Calculated properties

TiMo7 (Cmmm), -3% biaxial strain in the (100) plane, other dimensions held by DFT-PBEsol → near-Fermi-level density of states (DOS, window half-width ≈ 0.2 eV) 0.655 states/eV per atom, elastic strain energy 57.15 meV per atom, mean in-plane stress (negative in compression) -20.57 GPa
CuCoWNb (Pmm2), same cell size and shape as NbWIrCu by DFT (LDA) → near-Fermi-level density of states (DOS, window half-width ≈ 0.2 eV) 0.804 states/eV per atom, Fermi-surface average of vF 3.207 10⁵ m/s
TaN (P-62m), +3.6% shear, axes [1-100] and [11-20] by SCAN → near-Fermi-level density of states (DOS, window half-width ≈ 0.2 eV) 0.094 states/eV per atom
RuCo2CuAl4 (I4/mmm), +1.5% biaxial strain in the (001) plane, other dimensions held by DFT-r2SCAN → near-Fermi-level density of states (DOS, window half-width ≈ 0.2 eV) 0.363 states/eV per atom, mean in-plane stress (negative in compression) 5.872 GPa
Ir2FeHf3 (P4/mmm), biaxially strained by -2.4% in the (001) plane by DFT (LDA) (remark: doubtful) → near-Fermi-level density of states (DOS, window half-width ≈ 0.2 eV) 0.841 states/eV per atom
Co2Si (Fm-3m) by DFT-PBEsol → near-Fermi-level density of states (DOS, window half-width ≈ 0.2 eV) 1.469 states/eV per atom, Fermi-surface average of vF 2.964 10⁵ m/s, spin polarization near the Fermi level -30.29 %, Voigt–Reuss–Hill shear modulus 44.39 GPa, Young's modulus E in the Hill approximation 124.2 GPa, largest atomic spin magnetic moment 0.216 μ_B; vs expt.: Co2Si (Pnma): Young's modulus 150 GPa
KTiTe2 (R3m) by DFT (LDA) → near-Fermi-level density of states (DOS, window half-width ≈ 0.2 eV) 0.748 states/eV per atom, Fermi-surface average of vF 2.665 10⁵ m/s, largest atomic spin magnetic moment 0.000 μ_B
CrV6Ge (Pm-3) by TPSS → near-Fermi-level density of states (DOS, window half-width ≈ 0.2 eV) 0.843 states/eV per atom